Simulation summary

Formula, Space group, Case, Theory, Result
bismuthinite (Bi₂S₃), #62, [001] axis strained uniaxially by -2.4%, optB88-vdW, "strain energy per atom 2.641 meV/atom; uniaxial stress (+ tensile, − compressive) -1.350 GPa"
monoclinic ordered Ta₀.₅Nb₀.₅As₂, #8, [001] axis strained uniaxially by -1.5%, DFT (PBEsol), "strain energy per atom 3.192 meV/atom; uniaxial stress (+ tensile, − compressive) -3.857 GPa"
rocksalt CdS, -, [001] axis strained uniaxially by +1.5%, PET-OMAD-S (machine-learned potential), "strain energy per atom 1.425 meV/atom; uniaxial stress (+ tensile, − compressive) 1.492 GPa"
monoclinic ordered In₀.₂₅Ga₀.₇₅P₀.₅Sb₀.₅, #6, [100] axis strained uniaxially by -3%, HSE06 hybrid DFT, "strain energy per atom 9.285 meV/atom; uniaxial stress (+ tensile, − compressive) -3.889 GPa"
HfAl5, Cmmm, +2% uniaxial strain along [001], PET-OMat-S (machine-learned potential), "strain energy per atom 2.458 meV/atom; uniaxial stress (+ tensile, − compressive) 2.382 GPa"
K2NiF4-type Ca₂SiO₄, #139, +1% biaxial strain parallel to (100), rigid-ion Morse (force field), "strain energy per atom 1.551 meV/atom; average in-plane normal stress (+ tensile, − compressive) 2.236 GPa"
orthorhombic KZrF₅, #71, -1% biaxial strain parallel to (001), r2SCAN+SOC, "strain energy per atom 1.459 meV/atom; average in-plane normal stress (+ tensile, − compressive) -1.193 GPa"
chalcopyrite ZnSnAs2, I-42d, +1% biaxial strain in the (001) plane, PET-MAD-S 1.6 (machine-learned potential), "strain energy per atom 1.307 meV/atom; average in-plane normal stress (+ tensile, − compressive) 0.816 GPa"
orthorhombic TeSe₃O₈, #40, [010] axis strained uniaxially by -2%, r2SCAN+D3(BJ), "strain energy per atom 0.545 meV/atom; uniaxial stress (+ tensile, − compressive) -0.587 GPa"
Ag2ZnSnTe4, I-4, +1.5% biaxial strain in the (001) plane, DFT-LDA, "strain energy per atom 2.141 meV/atom; average in-plane normal stress (+ tensile, − compressive) 0.730 GPa"
Ca2MgN2, C2/m, -0.5% biaxial strain in the (001) plane, r2SCAN+D3(BJ)-ATM, "strain energy per atom 0.440 meV/atom; average in-plane normal stress (+ tensile, − compressive) -0.832 GPa"
orthorhombic Ca₂SnO₄, #55, +3% biaxial strain parallel to (001), rigid-ion Morse (force field), "strain energy per atom 17.69 meV/atom; average in-plane normal stress (+ tensile, − compressive) 6.869 GPa"
wurtzite InAs, #186, [112̄0] axis strained uniaxially by -1%, DFT-LDA, "strain energy per atom 0.598 meV/atom; uniaxial stress (+ tensile, − compressive) -0.731 GPa"
orthorhombic Al₃P₂As, #44, "(100) biaxial strain, ε_∥ = +1.5%, ε_⊥ = 0", PET-MAD-S 1.6+D3(BJ) (machine-learned potential), "strain energy per atom 5.406 meV/atom; average in-plane normal stress (+ tensile, − compressive) 2.671 GPa"
monoclinic BiSbV₂O₈, #3, +1.5% biaxial strain parallel to (100), BEEF-vdW, "strain energy per atom 0.415 meV/atom; average in-plane normal stress (+ tensile, − compressive) 0.603 GPa"
rhombohedral ordered Cd₀.₈Zn₀.₂S₀.₈Se₀.₂, #160, +2.4% biaxial strain parallel to (0001), r2SCAN meta-GGA, "strain energy per atom 8.991 meV/atom; average in-plane normal stress (+ tensile, − compressive) 2.373 GPa"